Simulation summary

We ran ωB97M-V//ωB97X-D3(BJ) on gas-phase OH elimination from NbO2(OH)⁻ yielding NbO2⁻ (remark: not checked against measurements; spin-contaminated) and found that its dissociation energy (T = 0 K) is 5.24 eV.
When scandium and tantalum co-doped HfO2, monoclinic P21/c polymorph, 3.12% and 3.12% of cation sites respectively (stress-free, one quasi-random Hf30ScTaO64 cell) is calculated with DFT-LDA (remark: not checked against measurements), the shortest lattice parameter of the pseudocubic cell is 5.043 angstrom, the bpc (apc ≤ bpc ≤ cpc) is 5.136 angstrom and the longest edge of the pseudocubic cell is 5.209 angstrom.
We ran r²SCAN+rVV10//rev-vdW-DF2 on N2H4 on Ir(111) with 7.8 preadsorbed NH per nm² (1.03 nm² cell) (remark: the same calculation in rev-vdW-DF2 missed its lab check on clean surfaces; the layer rearranges into a higher form than its reference, and a lower one may exist) and found that its adsorption energy ΔE_ads (exothermic negative) is -1.06 eV and its adsorption energy penalty vs. the clean surface (positive = weaker binding) is 0.93 eV.
When the gas-phase ligand exchange TiBr4 + BCl3 → TiBr3Cl + BBrCl2 is calculated with transition-state theory with Eckart tunneling on r²SCAN-D4//ωB97X-D3(BJ) (remark: not checked against measurements), the log₁₀[k∞(100 °C)/(cm³ molec⁻¹ s⁻¹)] is -21.5, the log₁₀[k∞(200 °C)/(cm³ molec⁻¹ s⁻¹)] is -19.9, the log₁₀[k∞(300 °C)/(cm³ molec⁻¹ s⁻¹)] is -18.9 and the log₁₀[k∞(400 °C)/(cm³ molec⁻¹ s⁻¹)] is -18.1.
We ran PBEsol on HSE06 geometries on Cu on Ga's site in β-Ga2O3 (space group C2/m) (charge +1, spin 3/2, on the Ga site with 6 O at a mean 2.00 Å, about Cs symmetry, nucleus: O with 3 Ga at 1.86 to 2.08 Å and 1 Cu at 2.03 Å, 2.03 Å from the atom with the most spin, mean of 2 alike) (remark: not a gapped ground state in this method) and found that its ¹⁷O A_iso is -14.1 MHz, its electron–nuclear dipolar coupling constant T for ¹⁷O (A∥ = A_iso + 2T) is -7.93 MHz, its ¹⁷O quadrupolar coupling constant CQ is -2.66 MHz and its spin density integrated over the atom's Voronoi cell is 0.145 electrons.
We ran LC-ωPBE-D3(BJ)/SMD//B3LYP-D4 on the aqueous cleavage of the Si-Br bond of Si(SiH3)3-Br (a cluster model of silicon after a halogen's etch) by water (helped by F⁻) (3 further explicit waters, etchant at 1 mol/L, associative path) (remark: this method missed its lab check; in ωB97M-V/SMD it lies below a neighboring minimum, so is no barrier from that side) and found that its Gibbs free energy of TS2 (Si–Br bond cleavage with 2 H transfers) relative to the separated reactants at 25 °C is 8.1 kJ/mol.
When Me-amd loss from adsorbed Al(Me-amd)(C2H5)2, giving Al(C2H5)2* + Me-amd*, on Al/Co-terminated CoAl(110) (Me-amd: N,N'-dimethylacetamidinate) is calculated with RPBE//rev-vdW-DF2 (remark: the reactant is unbound in this method, so this means little; the top lies below the separated reactants or products), the activation energy from the adsorbed reactant is -0.06 eV.
We ran B2GP-PLYP-D3(BJ)//ωB97X-D3(BJ) on vapor-phase Ga(SiCl3)Cl2 splitting into neutral GaCl2 and SiCl3 fragments (remark: not checked against measurements) and found that its energy required to break the bond at T = 0 K is 2.89 eV.
We ran transition-state theory on r²SCAN-D4//PBE0-D3(BJ) on the gas-phase reaction TaF5 + NH3 → TaF4(NH2) + HF (remark: not checked against measurements; the saddle lies below the separated products; the barrier from the reactants' complex may be much higher) and found that its log10 of the pseudo-first-order rate coefficient (s⁻¹) at 200 °C under 100 Pa of the co-reactant is -2.4, its log10 of the pseudo-first-order rate coefficient (s⁻¹) at 300 °C under 100 Pa of the co-reactant is -1.4 and its log10 of the pseudo-first-order rate coefficient (s⁻¹) at 400 °C under 100 Pa of the co-reactant is -0.7.
We ran binary-encounter-Bethe (BEB) theory on Hartree-Fock orbitals with an ωB97M-V threshold on gaseous Ta(SH)3 (name: tris(sulfanyl)tantalum) (remark: not checked against measurements; Hartree-Fock's electronic state may differ from DFT's; a ground state's spin is unsure) and found that its Maxwellian-averaged ionization rate coefficient at an electron temperature of 2 eV is 8.9e-16 m³/s, its Maxwellian-averaged ionization rate coefficient at an electron temperature of 3 eV is 5.6e-15 m³/s, its Maxwellian-averaged ionization rate coefficient at an electron temperature of 5 eV is 3.1e-14 m³/s and its Maxwellian-averaged ionization rate coefficient at an electron temperature of 10 eV is 1.4e-13 m³/s.
When a free-standing (010) film of 2 cation layers cut from brookite (Pbca) TiO2 (indexed on a 9.2 × 5.4 × 5.1 Å cell, bare) is calculated with r²SCAN on r²SCAN+rVV10 geometries (remark: not checked against measurements; the film left that phase as it relaxed, and what it became depends on the search), the surface excess energy per unit area relative to the parent crystal, averaged over both sides is 0.917 J/m² and the size of the vacuum-level shift from one face to the other is 0.00 eV.
When a Ga atom (bonded to 4 O at 1.83 to 1.89 Å) (the lower in coupling of 2 such) in a-InGaZnO4 obtained at a quenching rate of 270 K ps⁻¹ (defect-free, quenched sample 4) is calculated with r²SCAN with semicore states (remark: such values missed their lab check; a learned potential made the glass), the ⁷¹Ga quadrupolar coupling constant C_Q is 12.0 MHz.
When wurtzite GaN doped with 16.7% In on the cation sites ((0001) film at +1% biaxial strain, one quasi-random Ga40In8N48 cell) is calculated with r²SCAN+rVV10 (remark: not checked against measurements), the electromechanical coupling factor kt² is 2.9 %.
When the activated complex for hydrogen diffusion into the (100) face of copper (1.7 H atoms/nm², between its most stable site up to 2.15 Å deep and that 2.15 to 4.3 Å deep) is calculated with rev-vdW-DF2, the maximum atomic displacement d_max in the host is 0.17 angstrom and the strain energy in the host matrix is 0.22 eV.
We ran r²SCAN + T-matrix and Boltzmann transport on Al on In's site in bixbyite In2O3 (space group Ia-3) (S6-symmetric In site, charge +2, no free-carrier scattering) (remark: this method missed its lab check on dopants that give free carriers; the defect's scattering is probably a little low) and found that its lattice contribution to the thermal conductivity at 300 K with 1 × 10¹⁷ defects per cm³ is 13.4 W m⁻¹ K⁻¹, its lattice component of the thermal conductivity at 300 K with 1 × 10¹⁸ defects per cm³ is 13.4 W m⁻¹ K⁻¹, its 300 K lattice thermal conductivity at a defect density of 1E19 cm-3 is 12.8 W m⁻¹ K⁻¹ and its lattice contribution to the thermal conductivity at 300 K with 1 × 10²⁰ defects per cm³ is 9.74 W m⁻¹ K⁻¹.
We ran r²SCAN ΔSCF on r²SCAN+rVV10 geometries on a Si atom (in C3H9Si; bonded to 3 C, and to O of the surface) of the adsorbed product of the step SiMe3(NMe2) → SiMe3* + NMe2* on bare monoclinic ZrO2(-111) (coverage 0.75 per nm²) (remark: its lab check passed, but had no case like this; the product may have lower forms) and found that its Si 2p3/2 XPS peak position on a binding-energy scale zeroed at the adsorbate-free surface's vacuum level and calibrated with one measured line is 105.90 eV.
We ran ωB97M-V//ωB97X-D3(BJ) on the gas-phase dissociation ZrEtCl3⁺ → ZrCl3 + C2H5⁺ (remark: not checked against measurements) and found that its dissociation energy (T = 0 K) is 1.82 eV.
When the etch step (*O)3SiCl + HF(g) → (*O)3SiF + HCl(g) (HF replacing Cl) on Cl/α-cristobalite SiO2(101) at a coverage of 4.9 nm⁻² (1.63 nm² cell) is calculated with HSE06-D3(BJ)//r²SCAN+rVV10 with a CCSD(T) cluster correction (remark: r2SCAN+rVV10 missed its lab check on barriers), the barrier height ΔE‡ above the adsorbed pre-reaction complex is 1.54 eV, the TS energy relative to isolated reactants is 1.38 eV, the reverse barrier height measured from the adsorbed product state is 2.11 eV and the overall activation energy (maximum energy rise from any state to any later state, desorption included) is 1.54 eV.
When interstitial Ti in ZnTe (space group F-43m) is calculated with DD-RSH-CAM (remark: a lower state may be missing; a further charge may be stable; this method missed its lab check), the highest stable charge state is 2 e and the minimum stable charge state is 0.00 e.
When gaseous PHCl (name: chlorohydridophosphorus) is calculated with binary-encounter-Bethe (BEB) theory on Hartree-Fock orbitals with an ωB97M-V threshold (remark: not checked against measurements), the total EI cross section (70 eV) is 7.11 Å², the total EI cross section (100 eV) is 6.69 Å², the total EI cross section (200 eV) is 5.03 Å², the total EI cross section (500 eV) is 2.82 Å² and the total EI cross section (1000 eV) is 1.68 Å².
We ran harmonic transition-state theory on r²SCAN+rVV10//rev-vdW-DF2 on the reaction CHNH* → CH* + NH* on Ni/Si-terminated NiSi(010) (axes b < a < c) (remark: the same calculation in rev-vdW-DF2 missed its lab check on barriers) and found that its log10 of the rate constant of the forward reaction in s⁻¹ at 200 °C is -1.4, its log10 of the rate constant of the forward reaction in s⁻¹ at 300 °C is 1.1, its log10 of the rate constant of the forward reaction in s⁻¹ at 400 °C is 2.9 and its log10 of the reverse rate constant in s⁻¹ at 300 °C, per site at unit coverages is -6.1.
When the 0° (screw) 1/2⟨111⟩ dislocation in cubic Nb (space group Im-3m) (Burgers vector 1/2⟨111⟩, line along ⟨111⟩, dipole array with cores 24 Å apart) is calculated with RPBE on PBEsol geometries (remark: not checked against measurements), the E_core + Eel per unit length of dislocation is 0.375 eV/Å.
When the reaction NH3(g) → NH2* + H* (dissociative adsorption; NH2 goes to the Si atom and H to the Ge atom) at the two atoms of one dimer (bare Si and bare Ge) on clean silicon (001) surface with a 2×1 reconstruction (2.36 nm² cell) is calculated with rev-vdW-DF2//r²SCAN+rVV10 (remark: r2SCAN+rVV10 missed its lab check on barriers), the ΔE‡ (from the adsorbed state) is 1.21 eV, the ETS relative to separated reactants is -0.29 eV and the activation energy for the back reaction is 1.35 eV.
We ran RPBE on rescaled r²SCAN geometries on the substitutional-interstitial Ti-C pair (Ti on the Mo site) in cubic Mo (space group Im-3m) (108-site supercell, 2.19 Å apart, sharing 4 host neighbours, C beside 5 Mo) (remark: not checked against measurements; the interaction reaches far, so further shells and periodic images may matter) and found that its binding energy of the complex (positive if association is favoured) is 0.197 eV.
When the band of the free N-H stretch of weakly hydrogen-bonded NH2 bonded to Si (one mode per cell) at the reacting site after the step N-HfCl3* + NH3 → N-HfCl2(NH2)* + HCl (earlier: HfCl4 binds at N-H and loses Cl as HCl) on (0001) face of beta-Si3N4 carrying 6.0 NH2 sites and 6.0 NH sites per nm² (1.5 nm² cell) is calculated with DFT (PBEsol) (remark: not checked against measurements; the product may have lower forms), the IR intensity per cell from the dynamic dipole normal to the surface is 1.8 km/mol.
We ran harmonic transition-state theory on r²SCAN+rVV10//rev-vdW-DF2 on CH3OH* → CH3* + OH* on Al/Rh-terminated RhAl(110) (remark: the same calculation in rev-vdW-DF2 missed its lab check on barriers) and found that its log10 of the rate constant of the forward reaction in s⁻¹ at 200 °C is -1.1, its log10 of the rate constant of the forward reaction in s⁻¹ at 300 °C is 1.4, its log10 of the rate constant of the forward reaction in s⁻¹ at 400 °C is 3.2, its log10 of the reverse rate constant in s⁻¹ at 300 °C, per site at unit coverages is -6.2 and its log10 of the probability of reaction per surface impingement from the gas at 300 °C is -8.2.
When TaCl5 adsorbed on bare (0001) face of ruthenium (1.01 nm² cell, gas at 10 Pa) is calculated with transition-state theory on optB88-vdW//r²SCAN+rVV10 (remark: not checked against measurements), the log10(equilibrium coverage) of the molecularly adsorbed species at 250 °C, as a fraction of sites and with reactions neglected is 0.0.
When a Hf atom (in HfI3; bonded to 3 I, and to Cl of the surface) of reacted HfI4 (split into ClHfI3 (with Cl from the slab, with no bond to the surface) and I (on Si)) on Si(100)-(2×1), with one Cl on each dimer atom (coverage 0.85 per nm²) is calculated with HSE06 ΔSCF on r²SCAN+rVV10 geometries (remark: its lab check passed, but had no case like this; its calibration, in a metal, may not carry over; other products may be lower; less sure for a transition metal in a compound), the Hf 4f7/2 XPS peak position on a binding-energy scale zeroed at the adsorbate-free surface's vacuum level and calibrated with one measured line is 22.60 eV.
When the reaction Si-C + HF → Si-F + H-C of one molecule with one Si-C bond in OSG network (SiCOH) of composition Si32C16O48H32 whose bridging units are 25% CH2 (at one 1.85 Å bond picked as typical, with the attacked Si bonded to 2 O and 2 C, and the leaving C to 2 H and 2 Si at angles of 105°, 109° and 118° to the bond, with the molecule beside it, before it reacts) is calculated with r²SCAN+rVV10 (remark: the glass is a bond-switching model), the net Bader charge of the silicon atom under attack is 3.04 e, the Bader charge of the leaving carbon is -1.43 e, the Bader charge on the F atom of the molecule is -0.80 e and the Bader charge on the transferred H atom is 0.75 e.
When the reaction Mo(N(CH3)2)3N* → Mo(N(CH3)2)2N* + N(CH3)2* on Mo/N-terminated β-Mo2N(001) is calculated with optB88-vdW//rev-vdW-DF2 (remark: this method puts whole depositions too far uphill), the energy of reaction with all species adsorbed separately is -0.17 eV.
We ran optB88-vdW//r²SCAN+rVV10 on the reaction O-H* + MoCl5 → O-MoCl4* + HCl at a full inhibitor layer of ethanol (bound by EtOH + OH* → C2H5O* + H2O; 4.7 per nm²), less one molecule per cell, on a-Ta2O5 with a surface OH coverage of 4.7 per nm² (1.27 nm² cell) (remark: not checked against measurements; a surface atom is drawn up, over an unknown barrier; one patch of a glass that a learned potential made; the slab has a lower form; the top may be a constrained point on the way into the layer) and found that its ETS relative to the separated reactants is -0.32 eV and its ΔETS, inhibited minus uninhibited surface, each at its best site is 1.79 eV.
When layered hexagonal (held flat) GaN with Ca on 25% of the cation sites and Zr on 25% of the cation sites (stress-free, one quasi-random Ga24Ca12Zr12N48 cell) is calculated with r2SCAN meta-GGA (remark: not checked against measurements), the energy relative to the wurtzite phase is 136.0 meV per formula unit.